Simulation summary

PBEsol with the coupling to phonons run on tetragonal Ru2BaB2 in I4/mmm, #139 finished: electronic heat capacity coefficient γel = 13.28 mJ/(mol K²)
PBEsol with the coupling to phonons run on tetragonal MoNb2Ge2 in P4/mbm, #127 finished: electronic heat capacity coefficient γel = 12.24 mJ/(mol K²)
PBEsol with the coupling to phonons run on orthorhombic Ti4N3 in Cmmm, #65 finished: electronic heat capacity coefficient γel = 12.51 mJ/(mol K²)
PBEsol with the coupling to phonons run on tetragonal PdLaSi3 in I4mm, #107 finished: electronic heat capacity coefficient γel = 4.65 mJ/(mol K²)
PBEsol with the coupling to phonons run on tetragonal NbTi3N4 in I4/mmm, #139 finished: electronic heat capacity coefficient γel = 15.76 mJ/(mol K²)
PBEsol with the coupling to phonons run on orthorhombic V3BN in Cmcm, #63 finished: electronic heat capacity coefficient γel = 9.05 mJ/(mol K²)
PBEsol with the coupling to phonons run on rhombohedral Mg2YLa2 in R-3m, #166 finished: electronic heat capacity coefficient γel = 13.97 mJ/(mol K²)
PBEsol with the coupling to phonons run on cubic Mg2LaLi in F-43m, #216 finished: electronic heat capacity coefficient γel = 3.35 mJ/(mol K²)
PBEsol with the coupling to phonons run on hexagonal TcNbSi in P-62m, #189 finished: electronic heat capacity coefficient γel = 13.06 mJ/(mol K²)
PBEsol with the coupling to phonons run on cubic PbPtTi6 in Pm-3, #200 finished: electronic heat capacity coefficient γel = 51.30 mJ/(mol K²)
PBEsol with the coupling to phonons run on cubic Cu2LiSi in Fm-3m, #225 finished: electronic heat capacity coefficient γel = 2.66 mJ/(mol K²)
PBEsol with the coupling to phonons run on TiMoC2 in I41/amd finished: electronic heat capacity coefficient γel = 9.63 mJ/(mol K²)